- wurtzite AlN, Tc_{Al} defect, charge +2, spin 1, about C3v symmetry, nucleus: N with 1 Tc at 1.89 Å and 3 Al at 1.95 to 1.97 Å, 1.89 Å from the atom with the most spin, mean of 3 alike: HSE ¹⁴N Fermi contact hyperfine constant -1.07 MHz, axial part b of the ¹⁴N hyperfine interaction (A∥ = a_iso + 2b) -1.74 MHz, CQ(¹⁴N) 1.30 MHz, asymmetry parameter of the electric-field-gradient (EFG) tensor 0.37, integrated spin magnetization in the atom's Voronoi volume 0.085 electrons, p-orbital spin population in the atom's PAW sphere 0.041 electrons